We ran PBEsol on TiRh2Ge2 (I4/mmm) (+1% biaxial strain in the (001) plane) and found that its DOS within ~0.2 eV of E_F is 0.597 states/eV per atom, its ΔE vs. the undeformed cell is 2.554 meV/atom and its ⟨σ_∥⟩ (tension positive) is 2.504 GPa.

We ran r2SCAN on PuCl3 (P63/m) (+3% biaxial strain in the (0001) plane) (remark: doubtful) and found that its DOS within ~0.2 eV of E_F is 1.245 states/eV per atom and its degree of spin polarisation around E_F is 100 %.

When Na2Ga2S3Se (P3m1) (pressurized to 3 GPa) is calculated with optB88-vdW, the DOS within ~0.2 eV of E_F is 0.513 states/eV per atom.

When Sr2PtAu (P4/mmm) is calculated with HISS, the DOS within ~0.2 eV of E_F is 0.385 states/eV per atom and the mean magnitude of the group velocity on the Fermi surface is 7.164 10⁵ m/s.

When ordered ScSe0.75S0.25 (Pm-3m) is calculated with r2SCAN-L (remark: doubtful: the k-mesh, or the interpolation on it, may be too coarse), the DOS within ~0.2 eV of E_F is 0.612 states/eV per atom.

When TiMoCo6 (P4/mmm) is calculated with HSE06, the DOS within ~0.2 eV of E_F is 0.338 states/eV per atom.

We ran PBEsol on La2PdCuGe2 (P-6m2) (pressurized to 6 GPa) and found that its DOS within ~0.2 eV of E_F is 0.722 states/eV per atom.

When YNb2Ge2 (I4/mmm) is calculated with WC, the DOS within ~0.2 eV of E_F is 0.316 states/eV per atom.